Nb4Mo3Ru (Pmmm), +2% biaxial strain in the (001) plane, other dimensions held; DFT (r2SCAN); mean distance to the nearest neighbour: 2.785 Å; shortest distance from Nb to its first shell of neighbours: 2.767 Å; longest distance from Nb to its first shell of neighbours: 2.830 Å
LaZn3Al (I4mm); r²SCAN+D3(BJ); density of states within about 0.2 eV of the Fermi level: 0.396 states/eV per atom
InFeIr2 (Fm-3m), on the lattice of MgFeIr2; PET-OMat-S (machine-learned potential); shear modulus (Hill average): 65.57 GPa; Young's modulus (Hill average): 180.4 GPa; elastic constant C11: 267.6 GPa; elastic constant C12: 228.1 GPa; elastic constant C44: 137.7 GPa; Poisson's ratio (Hill average): 0.375
K4NiO4 (C2/m); SCAN+rVV10; largest spin moment on one atom: 0.951 μB
CuVO3 (Im-3), -2% biaxial strain in the (001) plane; DFT (r2SCAN) (remark: doubtful); energy relative to the unstrained cell: 12.44 meV/atom
CoNiGe2Si2 (R3m), +3% biaxial strain in the (0001) plane; rSCAN; density of states within about 0.2 eV of the Fermi level: 0.216 states/eV per atom
LiHg2InSe2S2 (P-4), +1% biaxial strain in the (001) plane; rSCAN; hole mass (harmonic mean over directions): 0.340 m_e
V5C3P2 (R-3m); PET-OMAD-S (machine-learned potential); formation energy: -0.7 eV/atom